When TiPtPdZn in No. 119 is calculated with DFT (PBEsol), the lowest optical phonon frequency at Γ (imaginary shown as negative) is 112.4 1/cm.

We ran GFN1-xTB (tight binding) on hcp Ag in P63/mmc (+2% biaxial strain in the (11-20) plane) and found that its lowest optical phonon frequency at Γ (imaginary shown as negative) is 53.09 1/cm.